Compound & Space group & Case & Functional & Remark & Result \\
\hline
FrNiBr3 & #194 & neutral Ni vacancy, 30-atom cell & r²SCAN & - & mean outward relaxation of the nearest neighbours around the defect 0.175 Å; max. displacement of host atoms 0.244 Å \\
Hg7SeTe6 & #8 & - & HSE06 & - & calculated E_gap (HOMO-LUMO) 0.019 eV \\
V4Fe4Ir5(100) surface & #87 & 4.7 Å film & SevenNet-l3i5 (machine-learned potential) & - & surface energy γ 2.51 J/m² \\
MgSc2Se(11-20) surface & #166 & 9.0 Å film & r2SCAN+D3(BJ)-ATM & - & electronic density of states near the Fermi level (within about 0.2 eV) 0.814 states/eV per atom \\
BaSnRhGe2 & #42 & - & BEEF-vdW & - & cell volume per atom 23.9 Å³ per atom \\
Hg3Zn2Te5 & I-4m2 & - & Stillinger-Weber (force field) & - & elastic modulus C44 17.82 GPa; Hill-averaged Poisson ratio 0.343; polycrystalline longitudinal elastic wave velocity v_l 3.062 km/s; polycrystalline transverse sound velocity 1.495 km/s; Debye temperature from elastic constants 158.4 K \\
AgAuLiPO4 & I-4 & - & r2SCAN+D4 & doubtful: the cell and its end members may not have kept one structure & formation energy referenced to the I-4 phases of Ag2LiPO4 and Au2LiPO4 2.164 meV per atom \\
Co2Pd3Ni4 & C2/m & - & SevenNet-0 (machine-learned potential) & - & formation energy per atom 0.09 eV/atom \\
SrPdNiSb2(100) surface & #129 & 9.0 Å film & LDA & - & electronic density of states near the Fermi level (within about 0.2 eV) 0.538 states/eV per atom \\
HfPtSi & Pnma & Mn substituting for Si, 1 in 8 & PBEsol & - & substitution energy 2.65 eV \\
FeCoSn4 & I422 & neutral Sn vacancy, 24-atom cell & BEEF-vdW & - & electronic density of states near the Fermi level (within about 0.4 eV) 0.748 states/eV per atom; spin polarization near the Fermi level -36.28 %; highest spin magnetic moment among all atomic sites 2.104 μB \\
CdHgSSe & P3m1 & neutral Hg vacancy (next to 3 S and 1 Se), 36-atom cell, from the pure elements & HSE06 & doubtful: it includes the strain energy of another functional's geometry & ΔE_f 3.28 eV \\